ScAl (Pm-3m), Co migration by the vacancy mechanism, on Sc's site, paired with a vacancy of Sc
functional: PBEsol on r2SCAN geometries
Co magnetic moment at the saddle point: 0.17 μ_B